Computed values

## Mg₂Bi (I4/mmm, No. 139)
DFT (r2SCAN) results
volume: 25.5 Å³ per atom

## ZnPdAl₂ (Fm-3m, No. 225)
PET-OMAD-S (machine-learned potential) results
volume: 14.4 Å³ per atom